H$_2$O on α-cristobalite SiO$_2$(101) with 4.9 F/nm², coverage 0.61 per nm², intact | rev-vdW-DF2//r2SCAN+rVV10 (remark: not checked against measurements) | adsorption energy (negative if bound) -0.26 eV